LDA predicts that TaBaO3 [Pm-3m, cubic] has a mean density of states in a window of roughly ±0.4 eV centred on EF of 0.234 states/eV per atom.

PBEsol gives Al3Ni2CoPtRu [R3m, rhombohedral] (superlattice, 1/1 stacking) a mean density of states in a window of roughly ±0.4 eV centred on EF of 0.787 states/eV per atom, a spin polarisation in the vicinity of the Fermi level of -32.58 % and a maximum local spin moment of 1.509 Bohr magnetons.

vdW-DF-cx predicts that Zn4Au4LuYMg2 [P2/m, monoclinic] (superlattice, 1/1 stacking) has a mean density of states in a window of roughly ±0.4 eV centred on EF of 0.433 states/eV per atom.

vdW-DF-cx predicts that Y2Cd5Mg5 [Pmmm, orthorhombic] (superlattice, 1/1 stacking) has a mean density of states in a window of roughly ±0.4 eV centred on EF of 0.523 states/eV per atom.

PBEsol gives IrRuO4 [P21] (2 + 2 superlattice) a mean density of states in a window of roughly ±0.4 eV centred on EF of 0.543 states/eV per atom.

LAK predicts that φ-In2Ag [I4/mcm, tetragonal] has a mean density of states in a window of roughly ±0.4 eV centred on EF of 0.373 states/eV per atom.

r2SCAN gives Ga2PSb [C2/m, monoclinic] a mean density of states in a window of roughly ±0.4 eV centred on EF of 0.381 states/eV per atom.

HSE06 gives ScCd2N [R-3m, rhombohedral] a mean density of states in a window of roughly ±0.4 eV centred on EF of 0.309 states/eV per atom.

r2SCAN gives Mg2TiNb2In [Cm] (2 + 2 superlattice) a mean density of states in a window of roughly ±0.4 eV centred on EF of 0.749 states/eV per atom.

LDA predicts that VHfSe4 [P-3m1, trigonal] (superlattice, 1/1 stacking) has a mean density of states in a window of roughly ±0.4 eV centred on EF of 0.541 states/eV per atom, a spin polarisation in the vicinity of the Fermi level of 48.93 % and a maximum local spin moment of 1.097 Bohr magnetons.

PBEsol predicts that Cu3FeSe4 [P-43m] has a mean density of states in a window of roughly ±0.4 eV centred on EF of 0.454 states/eV per atom, a spin polarisation in the vicinity of the Fermi level of 60.14 %, a maximum local spin moment of 2.630 Bohr magnetons, a MCA energy (positive for easy-axis anisotropy) of 0.000 meV per atom, a MCA energy density (+ easy axis, − easy plane) of 0.000 MJ/m³ and an orbital magnetic moment of the most magnetic element of 0.074 Bohr magnetons.

r²SCAN+D3(BJ)-ATM predicts that Mo2NbZrSiGe [Pm, monoclinic] (superlattice, 1/1 stacking) has a mean density of states in a window of roughly ±0.4 eV centred on EF of 0.567 states/eV per atom.